DFT results

At the r2SCAN meta-GGA level, germanium diffusing interstitially in divanadium nitride (space group #162) (remark: not checked against measurements) shows a migration barrier (within the (001) plane) of 2.08 eV, a migration barrier (in all three dimensions) of 2.88 eV and a solution energy at the highest saddle (against bulk Ge) of 6.95 eV.

At the optB86b-vdW on r2SCAN geometries level, K migration by the vacancy mechanism in IrO2 (space group P42/mnm) (on Ir's site, paired with a vacancy of Ir) (remark: not checked against measurements; a structure wasn't relaxed in its final electronic state; an upper bound; activation energies built on it missed their lab check) shows a migration barrier (in all three dimensions) of 4.53 eV and a top of the highest hop in which the guest moves (above the lowest guest-vacancy pair) of 1.77 eV.

At the r2SCAN meta-GGA level, zirconium diffusion by exchange with a vacancy in hafnium diboride (space group #191) (on Hf's site, paired with a vacancy of Hf) (remark: not checked against measurements; activation energies built on it missed their lab check) shows a migration barrier (within the (001) plane) of 6.65 eV, a upper bound on the migration barrier (in all three dimensions) of 9.23 eV and a top of the highest hop in which the guest moves (above the lowest guest-vacancy pair) of 6.56 eV.

According to optB86b-vdW on r2SCAN geometries, iridium diffusion by exchange with a vacancy in niobium(IV) carbide (space group #225) (on Nb's site, paired with a vacancy of Nb) (remark: not checked against measurements; activation energies built on it missed their lab check) has a migration barrier (in all three dimensions) of 4.20 eV and a top of the highest hop in which the guest moves (above the lowest guest-vacancy pair) of 2.31 eV.

According to r2SCAN meta-GGA, calcium diffusion by exchange with a vacancy in AlTi₂C (space group #194) (on Al's site, paired with a vacancy of Al) (remark: not checked against measurements; a structure wasn't relaxed in its final electronic state; activation energies built on it missed their lab check) has a migration barrier (within the (001) plane) of 0.86 eV and a top of the highest hop in which the guest moves (above the lowest guest-vacancy pair) of 0.40 eV.

At the RPBE on r2SCAN geometries level, osmium diffusion by exchange with a vacancy in copper dialuminide (space group #140) (on Al's site, paired with a vacancy of Al) (remark: not checked against measurements; activation energies built on it missed their lab check) shows a migration barrier (in all three dimensions) of 0.95 eV and a top of the highest hop in which the guest moves (above the lowest guest-vacancy pair) of 0.95 eV.

According to r2SCAN meta-GGA, Ge migration by the vacancy mechanism in HfN (space group Fm-3m) (on Hf's site, paired with a vacancy of Hf) (remark: not checked against measurements; activation energies built on it missed their lab check) has a migration barrier (in all three dimensions) of 3.08 eV and a top of the highest hop in which the guest moves (above the lowest guest-vacancy pair) of 0.55 eV.

According to RPBE, diffusion of the pair of substitutional Ge and a vacancy on Al sites along the Σ3 (112)[1-10] symmetric tilt grain boundary in L12 Al3Sc (remark: not checked against measurements) has a migration barrier (along [1-10]) of 1.16 eV, a migration barrier (along [11-1]) of 1.23 eV, a migration barrier in the easiest direction minus the bulk's of 0.11 eV and a migration barrier in the easiest direction minus the bulk's, plus the segregation energy of -0.58 eV.

According to r2SCAN meta-GGA, palladium diffusing interstitially in tantalum hemicarbide (space group #164) (remark: not checked against measurements) has a migration barrier (within the (001) plane) of 3.38 eV, a upper bound on the migration barrier (in all three dimensions) of 3.96 eV and a solution energy at the highest saddle (against bulk Pd) of 9.26 eV.

According to DFT (PBEsol), boundary diffusion of the substitutional-Mg/Al-site-vacancy pair along the Σ3 (111) symmetric tilt boundary with [1-10] tilt axis in CsCl-type IrAl (remark: not checked against measurements) has a migration barrier (along [1-10]) of 1.56 eV, a migration barrier (along [11-2]) of 1.56 eV, a migration barrier in the easiest direction minus the bulk's of -1.22 eV and a migration barrier in the easiest direction minus the bulk's, plus the segregation energy of 0.34 eV.

According to DFT (PBEsol), diffusion of the interstitial O along the coincidence interface of Al3Sc(111) with N-terminated TiN(111) (matched at 1:4 surface cells, rotated by 0°, TiN strained by -3.4% and -3.4%) (remark: the same calculation in r2SCAN missed its lab check; an idealized interface) has a migration barrier (along [10-1]) of 0.87 eV, a migration barrier (along [-12-1]) of 0.87 eV, a migration barrier in the easiest direction minus the bulk's of 0.45 eV and a migration barrier in the easiest direction minus the bulk's, plus the segregation energy of -0.49 eV.

According to PBEsol on r2SCAN geometries, nickel diffusing interstitially in tungsten (space group #223) (remark: not checked against measurements; activation energies built on it missed their lab check) has a migration barrier (in all three dimensions) of 0.60 eV.